DFT results

| crystal | system | method | remark | transition-state energy relative to the adsorbed reactant [eV] |
|---|---|---|---|---|
| ligand dissociation AlH(acac)* → acac* + AlH* on the (0001) facet of Co | acac: acetylacetonate | r2SCAN+rVV10//rev-vdW-DF2 | the same calculation in rev-vdW-DF2 missed its lab check | 1.53 |
| the reaction Al(N(CH3)2)3Cl* → Al(N(CH3)2)3* + Cl* on Al-terminated RuAl(100) | - | optB88-vdW//rev-vdW-DF2 | the same calculation in rev-vdW-DF2 missed its lab check | 0.94 |
| splitting of chemisorbed SiBrCH₃ into adsorbed SiCH₃ and a bromine adatom on Si-terminated WSi₂(112) with the tetragonal structure | - | RPBE//rev-vdW-DF2 | - | 0.23 |
| decomposition of adsorbed SiF₂I to adsorbed SiFI and adsorbed F on the silicon-terminated (101̄1) face of hexagonal MoSi₂ | - | optB88-vdW//rev-vdW-DF2 | the same calculation in rev-vdW-DF2 missed its lab check | 0.27 |